## TiTa2Ru5Al2 in P4/mmm
SevenNet-0 (machine-learned potential) results
E_f: -0.67 eV per atom

## Ca2Mg3Pd in R-3m
DFT-PBEsol results
E_f: -0.28 eV per atom

## Au3SnBi3 in R-3
MS-B86bl results
remark: doubtful: it includes the strain energy of another functional's geometry
E_f: -0.03 eV per atom

## Cs2NbCl4I2 in I4/mmm
PET-OMat-S (machine-learned potential) results
E_f: -1.60 eV per atom

## LiAlSiGeO6 in P2
r2SCAN+D3(BJ) results
remark: doubtful: it includes the strain energy of another functional's geometry
E_f: -2.59 eV per atom

## V2CuNi in C2/m
DFT-PBEsol results
E_f: -0.03 eV per atom

## ordered Sr0.5Ca0.5Se0.5S1.5 in Aem2
DFT-PBEsol results
E_f: -1.41 eV per atom

## Pb4Cd3TeS2Se4 in Cm
DFT (r2SCAN) results
E_f: -0.62 eV per atom

## Ba2AuSe in Pmmn
PET-OMat-S (machine-learned potential) results
E_f: -1.31 eV per atom

## Zr2CoNi in P2_1/m
DFT-PBEsol results
E_f: -0.43 eV per atom

## Ti4IrRh in P4/mmm
hybrid DFT (HSE06) results
remark: doubtful: it includes the strain energy of another functional's geometry
E_f: -0.81 eV per atom

## FrNa2Li3P2 in R-3m
DFT (r2SCAN) results
E_f: -0.50 eV per atom

## Mg2Ag2BiSb in Imma
DFT (r2SCAN) results
E_f: -0.18 eV per atom

## ordered Mg0.5Zn0.375Cd0.125Te in C2
hybrid DFT (HSE06) results
E_f: -0.81 eV per atom

## Sc2Se3 in R-3m
vdW-DF results
remark: doubtful: it includes the strain energy of another functional's geometry
E_f: -1.77 eV per atom

## ScRhCuSi2 in I-4m2
hybrid DFT (HSE06) results
remark: doubtful: it includes the strain energy of another functional's geometry
E_f: -0.81 eV per atom

## MgO in P6_3mc
SevenNet-l3i5 (machine-learned potential) results
E_f: -2.61 eV per atom
measured: MgO (Fm-3m): formation enthalpy = -601 kJ/mol (298 K)

## Hf3S2SeTe3 in P31m
r2SCAN+rVV10 results
remark: doubtful: it includes the strain energy of another functional's geometry
E_f: -1.36 eV per atom

## MgScNiCu in F-43m
DFT (LDA) results
remark: doubtful: it includes the strain energy of another functional's geometry
E_f: -0.26 eV per atom

## TiSnS3Se in Imm2
r2SCAN+SOC results
remark: doubtful: it includes the strain energy of another functional's geometry
E_f: -0.92 eV per atom

## Mo3Zn2N in P4132
GAM results
E_f: 0.04 eV per atom

## ordered Si0.25Ge0.75S2 in P1
rVV10 results
E_f: -0.50 eV per atom

## ordered YGa1.5Sc0.5N3 in C2
PET-MAD-S 1.6 (machine-learned potential) results
E_f: -1.04 eV per atom

## Ir3Si2 in P-3m1
r2SCAN-L results
remark: doubtful: it includes the strain energy of another functional's geometry
E_f: -0.56 eV per atom